{"formula": "amorphous Ga-Zn oxide (Ga:Zn = 1:5)", "case": "O atom (bonded to 4 Zn; 2.88 Å from the defect) at interstitial H (charge +1; as a hydroxyl; nearest metals Zn at 2.3 Å, Zn at 2.4 Å, Zn at 2.5 Å, Zn at 2.7 Å and Zn at 2.7 Å)", "xc": "LAK on r²SCAN geometries", "remark": "such values missed their lab check; a learned potential made the glass; includes a lasting rearrangement of the glass", "C_Q (e²qQ/h) of ¹⁷O [MHz]": 1.61}
{"formula": "vdW heterobilayer (top layer SnSe2, bottom layer HfSe2, 0° twist, AbC BcA stacking)", "case": "sites lettered from the bottom, anions in capitals, strained to a common lattice", "xc": "HSE06 on r²SCAN+rVV10 geometries", "remark": "not checked against measurements", "valence band edge E_v at the zone centre relative to the vacuum above the top surface [eV]": -6.248, "VBM weight on layer 1 from the bottom [%]": 98, "VBM weight on layer 2 from the bottom [%]": 2, "CB edge position (M point) vs. top vacuum level [eV]": -5.089, "fraction of the CBM state localized on layer 1 from the bottom [%]": 24, "fraction of the CBM state localized on layer 2 from the bottom [%]": 76}
{"formula": "bare AlN(10-10) following chlorine adsorption, 8.6 × 10¹⁴ cm⁻² Cl added", "case": "0.93 nm² cell", "xc": "HSE06//r²SCAN+rVV10", "remark": "a rebuilt layer, which a real surface needn't reach", "HOMO level of the slab's upper half relative to vacuum [eV]": -8.15, "CBM of the slab's upper half vs. vacuum [eV]": -5.26}
{"formula": "amorphous multicomponent oxide with In, Ga and Zn cations in a mole ratio of 1:1:4", "case": "Zn atom (neighbours O at 1.94, 1.96 and 2.09 Å; H at 1.75 Å; nearest metal In at 3.02 Å; 1.75 Å from the defect) at an O vacancy holding one H (charge +1; as H on metal; the missing O was bonded to 1 In and 2 Zn; nearest metals Zn at 1.8 Å, In at 2.0 Å, Zn at 3.0 Å, Zn at 3.1 Å and Ga at 3.1 Å)", "xc": "LAK on r²SCAN geometries", "remark": "such values missed their lab check; a learned potential made the glass", "⁶⁷Zn C_Q [MHz]": -17.9, "EFG tensor asymmetry": 0.63}
{"formula": "amorphous multicomponent oxide with In, Ga and Zn cations in a mole ratio of 2:1:1", "case": "Ga atom (neighbours O at 1.84, 1.86, 1.86 and 1.87 Å; nearest metal In at 2.94 Å), defect-free, quenched sample 7", "xc": "DFT-r2SCAN", "remark": "not checked against measurements; a learned potential made the glass", "Ga 1s binding energy shift in the initial-state approximation, relative to the Ga mean in the pristine film [eV]": -0.13}
{"formula": "Ru(0001)-(2×2) with 0.25 ML of O in hcp sites", "case": "surface Ru atom (bonded to H and 9 Ru, and to B of the adsorbate; 1.2 Å below the adsorbate-free surface's top heavy atom; one of 2 alike) beside reacted BH3 (split into BH2 (on O and Ru) and H (on Ru)), coverage 0.99 per nm²", "xc": "r²SCAN+rVV10", "remark": "other products may be lower", "Ru–H bond length [Å]": 1.75, "shortest Ru-Ru bond distance [Å]": 2.59, "maximum Ru–Ru bond length [Å]": 2.73, "Ru–B bond length to the adsorbate [Å]": 2.24}
{"formula": "alpha-cristobalite SiO2 (101) surface carrying 4.9 × 10¹⁴ single silanols/cm²", "case": "band of the antisymmetric C-H stretch of CH3 bonded to O (4 modes per cell) at the reacting site after the step O-H* + Si(nPr)(OMe)3 → O-Si(nPr)(OMe)2* + MeOH, 1.6 nm² cell", "xc": "DFT-PBEsol", "remark": "not checked against measurements; the product may have lower forms", "integrated IR absorption intensity per cell, polarised along the surface normal [km/mol]": 8.6}
{"formula": "aqueous-phase Si–O bond scission in the SiO2 cluster model Si(OSiH3)3-OH by HF in the presence of acetic acid", "case": "3 further explicit waters, etchant at 1 mol/L, its parts already together, associative path", "xc": "ωB97M-V/SMD//B3LYP-D4", "remark": "this method missed its lab check", "electronic energy of the product complex relative to the isolated reactants [kJ/mol]": -58.0}
{"formula": "SrTiO3 with an amorphous structure", "case": "reaction Sr-O + H2O → Sr-OH + H-O of one molecule with one Sr-O bond, mean over 3 typical bonds", "xc": "r²SCAN on r²SCAN+rVV10 geometries", "remark": "barely checked against measurements; a learned potential made the glass; probably about 0.2 eV too low, to judge by coupled cluster on molecules; the search is unsure in glasses with a metal; at some sites the attacked bond doesn't fully break; at some sites a higher saddle may lie on the way", "transition-state energy relative to the gas-phase molecule and pristine glass [eV]": 0.33}
{"formula": "wurtzite-structure Al0.67Sc0.33N containing 8.33 at.% calcium and 8.33 at.% silicon relative to total cations", "case": "stress-free, one quasi-random Al24Sc16Si4Ca4N48 cell", "xc": "DFT-r2SCAN", "remark": "not checked against measurements", "cell parameter a [Å]": 3.308, "c-axis length [Å]": 5.059}
{"formula": "amorphous InGaZnO4 of low density (5.24 g/cm³)", "case": "O atom (bonded to 1 In, 1 Ga and 2 Zn at 1.94 to 2.22 Å), defect-free, quenched sample 1", "xc": "r²SCAN with semicore states", "remark": "such values missed their lab check; a learned potential made the glass; the sign means little, as η is near 1", "C_Q (e²qQ/h) of ¹⁷O [MHz]": 2.59}
{"formula": "NbP", "sg": "I41md", "case": "free-standing 0.44 nm thick (112) film, 4 atomic layers, unlike faces with the top one Nb-terminated, 300 K, current along [1-10]", "xc": "DFT-r2SCAN", "remark": "not checked against measurements", "G_ball/W (ΔE_F = -0.2 eV) [G₀/nm]": 2.27, "G_ball/W (ΔE_F = -0.1 eV) [G₀/nm]": 0.902, "G_ball/W (ΔE_F = +0.1 eV) [G₀/nm]": 0.713, "G_ball/W (ΔE_F = +0.2 eV) [G₀/nm]": 1.68}
{"formula": "titanium", "sg": "P63/mmc", "case": "random substitution of titanium by aluminum, 12.0 per 100 lattice sites", "xc": "DFT-PBEsol", "density of states at the Fermi level [states/(eV atom)]": 0.96}
{"formula": "substitutional H on an O site in amorphous gallium zinc oxide (Ga/Zn = 5/1)", "case": "charge +1, with H bonded to Ga at 1.62 Å, Ga at 1.69 Å, and 2.39 Å from the nearest O", "xc": "DFT-r2SCAN", "remark": "a learned potential made the glass; this method's wavenumbers just missed their lab check", "highest harmonic wavenumber of H [cm⁻¹]": 1898, "Bader charge on H [e]": -0.46}
{"formula": "C", "sg": "Fd-3m", "case": "Mg on C's site, charge +1, 3 unpaired electrons", "xc": "DFT-PBEsol", "remark": "from a small supercell, whose images affect the defect strongly", "Mg-C bond length (4 nearest C atoms) [Å]": 1.86, "Mg–C stretching force constant for the 4 nearest C neighbors [eV/Å²]": 20.3}
{"formula": "surface reaction N2H4(ad) → NH2NH(ad) + H(ad) on ethylbenzene-modified Mo(110) (1.7 molecules nm⁻²)", "case": "1.75 nm² cell, PhEt: ethylbenzene", "xc": "harmonic transition-state theory on r²SCAN+rVV10//rev-vdW-DF2", "remark": "the same calculation in rev-vdW-DF2 missed its lab check on clean surfaces' barriers; the search may have missed a lower arrangement of the layer; any barrier to entering the layer is left out", "log10(reaction probability per collision from the gas) at 300 °C, site blocking by the layer ignored": 0.0}
{"formula": "Ca adatom on a free-standing 1H-MoS2 monolayer containing a single top-layer S vacancy", "case": "where it lands from below", "xc": "r²SCAN+rVV10", "remark": "this method missed its lab check", "h above the central plane of the sheet [Å]": -3.26}
{"formula": "boron–cadmium neutral-atom pair in isolation", "case": "lowest electronic state found, relative to the separate atoms", "xc": "scalar-relativistic LDA", "remark": "not checked against measurements", "interaction energy at a separation of 0.125 Å [eV]": 10921.5, "interaction energy at a separation of 0.15 Å [eV]": 7942.0, "interaction energy at a separation of 0.2 Å [eV]": 4697.1, "interaction energy at a separation of 0.25 Å [eV]": 2970.6, "interaction energy at a separation of 0.3 Å [eV]": 1951.4, "interaction energy at a separation of 0.35 Å [eV]": 1331.6}
{"formula": "gaseous Ni(allyl)", "case": "name: (allyl)nickel", "xc": "ωB97X-D3(BJ)", "minimum Ni–C distance between central atom and ligand [Å]": 1.948, "max. central atom-ligand distance d(Ni-C) [Å]": 2.052}
{"formula": "initially clean rutile TiO2(110) with 2.6 adsorbed HF molecules per nm²", "case": "1.15 nm² cell", "xc": "r²SCAN+rVV10", "remark": "a rebuilt layer, which a real surface needn't reach; sensitive to the slab's thickness", "mean QTAIM (Bader) atomic charge of added H bonded to 1 O [e]": 0.63, "mean H-O bond length for added hydrogen bonded to 1 O [Å]": 0.973}
{"formula": "Ti(CH3)Cl3 adsorbed on N/Ti-terminated TiN(100)", "xc": "rev-vdW-DF2", "shortest adsorbate-to-substrate Ti–N bond distance [Å]": 1.93, "minimum Ti-Ti bond length between adsorbate and surface [Å]": 2.92, "shortest adsorbate-to-substrate C–Ti bond distance [Å]": 2.43, "shortest adsorbate-to-substrate Cl–Ti bond distance [Å]": 2.51, "intra-adsorbate Ti–C bond length [Å]": 2.23, "longest C-H bond length in the adsorbate [Å]": 1.12}
{"formula": "bare Si(100), with buckled dimers (p(2×2))", "case": "surface Si atom (bonded to 3 Si, and to W of the adsorbate; 0.1 Å below the adsorbate-free surface's top heavy atom) beside reacted W(CO)6 (split into C5O5W (on Si) and CO (on Si)), coverage 0.85 per nm²", "xc": "r²SCAN on r²SCAN+rVV10 geometries", "remark": "other products may be lower", "atoms-in-molecules (AIM) charge on Si in the ground state [e]": 0.22, "q_Bader(Si) with the core hole (hole charge included) [e]": -1.09}
{"formula": "gas-phase dissociative ionization e⁻ + HfMeF2 → HfF2 + CH3⁺ + 2 e⁻", "xc": "PBE0-D3(BJ)//ωB97X-D3(BJ)", "remark": "not checked against measurements; the spin-orbit correction may lower a closed shell slightly too much", "minimum energy thermochemically required for the reaction at 0 K [eV]": 13.15}
{"formula": "an adlayer of atomic N on Si-terminated NiSi2(111)", "case": "1.15 nm² cell", "xc": "r²SCAN+rVV10//rev-vdW-DF2", "remark": "not checked against measurements", "average formation energy per adsorbate at a coverage of 0.9 nm⁻², relative to gas-phase N2 [eV]": 0.76}
{"formula": "the gas-phase reaction GaH2Ph → GaH + C6H6", "xc": "transition-state theory on ωB97M(2)//PBE0-D3(BJ)", "remark": "not checked against measurements", "log10 k∞ (s⁻¹) at 200 °C": -16.7, "log10 k∞ (s⁻¹) at 300 °C": -11.4, "log10 k∞ (s⁻¹) at 400 °C": -7.7}
{"formula": "V_O defect in amorphous In-Ga-Zn oxide, In/Ga/Zn = 10/1/1", "case": "177-atom sample no. 6, Fermi level at the conduction band minimum, against ½O2", "xc": "HISS", "remark": "a learned potential made the glass; not checked against measurements; corrected for the glass's own relaxation", "E_form,min + E_mig (long-range), charge +2 [eV]": 2.83}
{"formula": "gas-phase ion-pair formation e⁻ + Si(CH2tBu)Cl3 → SiCl3⁻ + CH2tBu⁺ (rearranged) + e⁻", "xc": "r²SCAN-D4//ωB97X-D3(BJ)", "remark": "not checked against measurements", "minimum energy thermochemically required for the reaction at 0 K [eV]": 7.27}
{"formula": "P21/c monoclinic phase of HfO2 with Ce dopants occupying 6.25% of cation sites", "case": "stress-free, one quasi-random Hf30Ce2O64 cell", "xc": "r²SCAN+rVV10", "effective coordination number of Ce": 6.7, "average bond length l_av of Ce [Å]": 2.246, "effective coordination number of Hf": 6.7, "average bond length l_av of Hf [Å]": 2.129, "effective coordination number of O": 3.4, "average bond length l_av of O [Å]": 2.136}
{"formula": "gas-phase dissociative electron attachment e⁻ + SnMe3(SMe) → SnMe2(SMe) + CH3⁻", "xc": "ωB97M-V//ωB97X-D3(BJ)", "remark": "not checked against measurements", "minimum energy thermochemically required for the reaction at 0 K [eV]": 2.85}
{"formula": "the gas-phase dissociative ionization e⁻ + Hhfac → CF3CCHC(O)CF3⁺ (rearranged) + OH + 2 e⁻", "case": "parent molecule: hexafluoroacetylacetone (enol)", "xc": "ωB97M-V//ωB97X-D3(BJ)", "minimum energy thermochemically required for the reaction at 0 K [eV]": 13.58}
{"formula": "wurtzite-structure Al0.67Sc0.33N containing 8.33 at.% magnesium and 8.33 at.% silicon relative to total cations", "case": "stress-free, one quasi-random Al24Sc16Si4Mg4N48 cell", "xc": "DFT-HSE06", "remark": "the same calculation in r2SCAN+rVV10 missed its lab check", "ion-clamped dielectric constant perpendicular to c": 4.75, "high-frequency dielectric constant parallel to the c axis": 4.98}
{"formula": "GaSe (3 ML, AbbA BccB CaaC stacking)", "case": "sites lettered from the bottom, anions in capitals", "xc": "rev-vdW-DF2 with spin-orbit coupling", "remark": "not checked against measurements", "fraction of the CBM state localized on layer 2 from the bottom [%]": 38, "fraction of the CBM state localized on layer 3 from the bottom [%]": 30}